According to PET-MAD-S 1.6 (machine-learned potential), Ir2CuZn in P4mm has an E_form of -0.04 eV atom⁻¹.
At the HSE06 hybrid DFT level, Ga7N2P4As in R3m shows an E_form of -0.27 eV atom⁻¹.
At the MACE-MPA-0 (machine-learned potential) level, Na2TlCl3 in Immm shows an E_form of -1.61 eV atom⁻¹.
At the DFT (PBEsol) level, Mo2Ru2CoIrSi6 in Fmm2 shows an E_form of -0.35 eV atom⁻¹.
At the r2SCAN meta-GGA level, Rb2LiIrI5Br in Cm shows an E_form of -1.21 eV atom⁻¹.
At the PET-OMAD-S (machine-learned potential) level, Li6SbAs in P4/mmm (1 + 1 superlattice) shows an E_form of -0.67 eV atom⁻¹.
According to DFT (PBEsol), Li2SnPbSe3 in Cm has an E_form of -0.77 eV atom⁻¹.
According to DFT (PBEsol), ScCdGaAl in Pmmm has an E_form of -0.41 eV atom⁻¹.
At the HSE06 hybrid DFT level, PdAgC2 in P6_3/mmc shows an E_form of 1.89 eV atom⁻¹.
At the rev-vdW-DF2 level, Ge4C in R3m (remark: doubtful: it includes the strain energy of another functional's geometry) shows an E_form of 0.50 eV atom⁻¹.
According to DFT (PBEsol), AlAsO4 in Cmmm has an E_form of -2.10 eV atom⁻¹. In the lab, AlAsO4 (P3121) shows a formation enthalpy of -1431.1 kJ/mol (298.15 K).
According to HSE06 hybrid DFT, Li2ZnCdIn2Se6 in P1 has an E_form of -0.93 eV atom⁻¹.
At the SOGGA level, Ti2V2N3 in C2/m shows an E_form of -1.56 eV atom⁻¹.
At the HSE06 hybrid DFT level, Ga2AlNAs2 in P3m1 shows an E_form of -0.21 eV atom⁻¹.
At the DFT-LDA level, Na2YAgI5Br in P1 (remark: doubtful: it includes the strain energy of another functional's geometry) shows an E_form of -1.42 eV atom⁻¹.
At the DFT (PBEsol) level, Au3VSSe3 in R3m shows an E_form of -0.24 eV atom⁻¹.
According to HSE06 hybrid DFT, SrAlGa4 in P6/mmm has an E_form of -0.27 eV atom⁻¹.
At the RPA@r2SCAN level, ordered InTe0.5Se0.5 in P-6m2 shows an E_form of -0.49 eV atom⁻¹.
According to r2SCAN meta-GGA, B6C in R-3m has an E_form of -0.06 eV atom⁻¹.
According to PET-MAD-S 1.6 (machine-learned potential), Ba2Ag2AsP in P-6m2 has an E_form of -0.93 eV atom⁻¹.
According to SevenNet-0 (machine-learned potential), SnPbCd2SeTe3 in Pm has an E_form of -0.39 eV atom⁻¹.
At the DFT (PBEsol) level, YSH in P-6m2 shows an E_form of -1.68 eV atom⁻¹.
At the SCAN+rVV10 level, Hf2Co in I4/mcm shows an E_form of -0.30 eV atom⁻¹.
At the r2SCAN meta-GGA level, HfZr3N4Se2 in Cm shows an E_form of -1.88 eV atom⁻¹.